Formula; Space group; System; Functional; Cell parameter a [Å]; b lattice parameter [Å]; c [Å]; Mass density [g/cm³]; Mean nearest-neighbor separation [Å]; Distance from nickel to the closest atom in its first coordination shell [Å]
NiAl2 intermetallic; C2/m; -1.5% (001) biaxial strain; DFT-PBEsol; 12.61; 2.794; 4.495; 4.801; 2.455; 2.444